Computed values

compound	space group	case	method	remark	result
chalcopyrite AgAlS2	I-42d	(110) surface	the study of adsorption in HSE06+D4 (starting from r²SCAN's structures)	-	ΔE_ads(CO) at the HSE06-D4 level -0.66 eV
tetragonal Cs2MnCl4F2	I4/mmm, tetragonal	(1 0 1) slab	the study of adsorption in HSE06+D4 (starting from r²SCAN's structures)	-	ΔE_ads(CO) at the HSE06-D4 level -0.21 eV
orthorhombic BaAg3F6	Cmmm, orthorhombic	(0 2 1) slab	the study of adsorption in HSE06+D4 (starting from r²SCAN's structures)	-	ΔE_ads(CO) at the HSE06-D4 level -0.24 eV
trigonal Na6In5SnSb6	P31m, trigonal	(0001) slab	the study of adsorption in HSE06+D4 (starting from r²SCAN's structures)	on one of two sides that nearly tie	ΔE_ads(CO) at the HSE06-D4 level -0.22 eV; E_ads(H) − E_ads(CO) (HSE06+D4) 0.37 eV